Calculated properties

crystal	theory	Ti-O distance (new bond in the first product) [Å]	Ti-O Mayer bond order (new bond in the first product)	Hirshfeld charge on the Ti in the first product [e]	H-Cl distance (new bond in the second product) [Å]	H-Cl Mayer bond order (new bond in the second product)
the gas-phase protolysis Ti(OH)3Cl + H2O → Ti(OH)4 + HCl	ωB97X-D3(BJ)	1.80	1.05	0.70	1.28	0.99